beta-SiC, copper atom occupying a silicon lattice site (CuSi), 3C polytype, charge +1, spin 1, about C3v symmetry, nucleus: C with 3 Si at 1.87 to 1.89 Å and 1 Cu at 2.00 Å, 2.0 Å from the atom with the most spin, mean of 3 alike
functional: HSE06
carbon-13 contact hyperfine coupling: 25.8 MHz
¹³C anisotropic hyperfine parameter b (A∥ = a + 2b): 17.6 MHz
N↑ − N↓ in the atom's Voronoi cell: 0.385 electrons
spin-up minus spin-down s occupation in the atom's PAW sphere: 0.014 electrons
p contribution to the site's PAW-sphere spin magnetisation: 0.209 electrons

diamond (C), substitutional antimony (SbC), charge 0, spin 1/2, about C3v symmetry, nucleus: C with 3 C at 1.51 Å and 1 Sb at 1.89 Å, 1.89 Å from the atom with the most spin
functional: PBEsol on HSE06 geometries
remark: the cell is far too small for this state
carbon-13 contact hyperfine coupling: 40.3 MHz
¹³C anisotropic hyperfine parameter b (A∥ = a + 2b): 0.72 MHz
N↑ − N↓ in the atom's Voronoi cell: 0.014 electrons